DFT results

r2SCAN predicts that F_i–Sn_Ga in wurtzite GaN (charge +1, C1 symmetry, atom: the defect's F, with 2 Ga, 1 N and 1 Sn as neighbours) has a highest local vibrational mode (LVM) frequency with only this atom allowed to move of 501 cm-1, a single-atom vibrational frequency along the axis of intermediate stiffness with all other atoms frozen of 378 cm-1 and a lowest vibrational wavenumber from the single-atom partial Hessian (all other atoms frozen) of 315 cm-1.
LC-ωPBE-D3(BJ)/SMD//B3LYP-D4 predicts that the aqueous cleavage of the Cd-S bond of Cd(OH)(H2O)2-SH (a cluster model of CdS) by acid hydrolysis with H3O⁺ (3 further explicit waters, etchant at 1 mol/L, hydrolysis) (remark: this method missed its lab check; includes the metal's uptake of water; the metal may hold too few waters) has a Gibbs energy change ΔG for forming the prereaction complex from the separated reactants at 25 °C of -43.7 kJ/mol, a Gibbs energy of the transition state relative to the separated reactants (2 Cd-O bonds form and Cd-S breaks, 25 °C) of 11.7 kJ/mol and a G_rel of the product complex (25 °C, reference: infinitely separated reactants) of -5.0 kJ/mol.
LC-ωPBE-D3(BJ)/SMD//B3LYP-D4 predicts that the H2O2-induced oxidation in water of the Si–Ge linkage in a Si(OH)F2–GeH3 cluster representing SiGe (3 additional explicit water molecules, 1 M etchant, stepwise oxidation) (remark: this method missed its lab check; the change with temperature is unreliable; ωB97M-V's barriers for Ge and SiGe are far above those from measured etch rates) has a log10 of the Eyring rate constant per bond (s⁻¹) at 80 °C and 1 M etchant of -1.5.
ωB97M-V//ωB97X-D3(BJ) gives the gas-phase dissociation dmap⁺ (rearranged) → CH2NMe2⁺ + MeCHO (parent molecule: 1-dimethylamino-2-propoxyl radical) (remark: not checked against measurements) a fragmentation energy at 0 K of 1.18 eV.
HSE06+D3(BJ) predicts that interstitial H near the interface of amorphous Al2O3 on monolayer MoS2 (0.4 Å into the amorphous Al2O3 from interface 1, bonded to 1 O at charge +1, bonded to 1 S at charge -1) (remark: one site in one model) has a spin-only total magnetic moment of the supercell, charge state -1 of 0.00 Bohr magnetons, a nearest-neighbor distance of the H atom, to S, charge state -1 of 1.390 angstrom and a partial charge of the hydrogen atom from intrinsic atomic orbitals, charge state -1 of 0.03 e.
r2SCAN-D4//ωB97X-D3(BJ) gives the gas-phase reaction Hf(CH3O)(MeCp)2(CH3) + SiH(NH2)3 → HfH(MeCp)2(CH3) + Si(NH2)3(OCH3) (second reactant: a molecular model of a hydride on nitride; surface modeled: silicon nitride) (remark: not checked against measurements; the saddle lies below the separated products; part of the path wasn't followed, so the barrier may be higher) an enthalpy change from the separated reactants to the singlet activated complex at 298 K of 20.7 kJ/mol.
a collision-limit estimate on ωB97M(2)//PBE0-D3(BJ) gives the gas-phase reaction Pt(CO)3(PF3) → Pt(CO)2(PF3) + CO (remark: not checked against measurements) an upper limit of log10 k∞ (k∞ in s⁻¹) at 200 °C of 10.4 and an upper limit of log10 k∞ (k∞ in s⁻¹) at 300 °C of 11.8.
PBEsol ΔSCF on r2SCAN+rVV10 geometries predicts that an N atom (bonded to 2 C and Ta; N-C 1.45 to 1.46 Å, N-Ta 1.94 Å; one of 2 alike) of intact adsorbed Ta(NMe2)5 on fluorinated (-111) facet of m-HfO2 (θ_F = 18.3 nm⁻²) (surface coverage 0.76 nm⁻²) (remark: its lab check passed, but had no case like this; the surface is metastable, as it has a lower form; a bond of the surface opens) has a N 1s BE (vs. E_vac of the adsorbate-free surface, one-point calibration to experiment) of 406.55 eV.
RPBE//rev-vdW-DF2 predicts that CO(ad) → C(ad) + O(ad) on Rh(211) (CO precoverage: 9.4 nm⁻²) (surface cell area 1.07 nm²) (remark: the barrier may be too high, as the path starts above the reactants' lowest state) has a barrier height from the adsorbed reactant to the transition state of 2.81 eV, an activation barrier for the back reaction starting from separately adsorbed products of 1.54 eV, an apparent activation energy relative to the gas-phase reactant of 2.06 eV and a transition-state destabilisation relative to the clean surface, both energies referenced to the gas (positive = less stable) of 1.74 eV.
rev-vdW-DF2 predicts that the band of the C-C stretch of CH3 bonded to C (mixed with the O-C stretch of CH bonded to two C and O; the lower in wavenumber of 2 such; one mode per cell) at the reacting site after the step O-AlMe(OiPr)* + H2O → O-Al(OH)(OiPr)* + CH4 (earlier: AlMe2(OiPr) monomer binds at O-H and loses Me as CH4) on amorphous InGaZnO4 with 6.9 OH per nm² (1.2 nm² cell) (remark: not checked against measurements; one small patch, and a learned potential made the glass; the product may have lower forms) has an IR intensity per cell from the dynamic dipole normal to the surface of 10 km/mol.
HSE06 on r2SCAN geometries gives an O atom (bonded to 1 Ga and 3 Zn; 3.98 Å from the defect) at interstitial H (charge -1; as a hydroxyl; nearest metals Ga at 2.5 Å, Ga at 2.6 Å, Zn at 2.6 Å, Zn at 2.9 Å and Zn at 3.4 Å) in amorphous Ga-Zn mixed oxide with a molar Ga-to-Zn ratio of 1:1 (remark: such values missed their lab check; a learned potential made the glass; metals trap two of the electrons; includes a lasting rearrangement of the glass) a C_Q (e²qQ/h) of ¹⁷O of -1.43 MHz.
PBEsol gives ZrO2 (polar orthorhombic Pca2₁) doped with Zn on 3.12% of the cation sublattice and charge-balanced by vacancies on 1.56% of O sites (uniform cation-plane-crossing switching path through Pbcm (oxygen crosses), (001) film, ε_biax = -2%, one quasirandom Zr31ZnO63 cell) (remark: the same calculation in r2SCAN+rVV10 missed its lab check; real films switch at far lower fields) an intrinsic switching field from the maximum slope of the energy path, forward of 15.4 MV/cm and a backward intrinsic coercive field (maximum-slope estimate from the switching path) of 16.2 MV/cm.
r2SCAN+rVV10//rev-vdW-DF2 predicts that CH3 adsorbed on Ni-terminated δ-Ni2Si(100) (axes b < a < c) precovered with 7.6 CH3 per nm² (surface cell area 1.05 nm²) (remark: the same calculation in rev-vdW-DF2 missed its lab check on clean surfaces; the layer rearranges into a higher form than its reference, and a lower one may exist; the search may have missed a lower arrangement of the layer) has an energy of adsorption (negative = exothermic) of -0.84 eV and a ΔΔE_ads vs. clean surface (positive = weaker binding) of 1.31 eV.
RPBE ΔSCF on r2SCAN+rVV10 geometries predicts that an N atom (in C6H18N3Sn; bonded to 2 C and Sn, and to Al of the surface; one of 2 alike) of reacted Sn(NMe2)4 (split into C6H18N3Sn (on Al) and C2H6N (on Al)) on Al(111) (clean surface) (surface coverage 0.91 nm⁻²) (remark: its lab check passed, but had no case like this; other products may be lower) has an E_B(N 1s) (E_F = 0, calibrated to one experimental line) of 398.10 eV.
HSE06 gives N on O's site near the interface of amorphous HfO2 on amorphous InGa3Zn2O8 (2.3 Å into the amorphous InGa3Zn2O8 from interface 1, at a site bonded to 2 Ga + 1 In) (remark: one site in one model; the glass itself may hold the carrier; includes a wider rearrangement of the stack; not converged with the cell's size; this method missed its lab check) a (0/-1) charge transition level above the VBM of amorphous HfO2 of 2.04 eV and a thermodynamic transition level (0/-1), energy below the conduction band minimum of amorphous HfO2 of 3.52 eV.
r2SCAN gives the Sr_Nb defect in ferroelectric LiNbO3 (space group R3c) a minimum Sr–O interatomic distance in charge state -3 of 2.28 angstrom and an off-centre displacement of the Sr atom at charge -3 of 0.13 angstrom.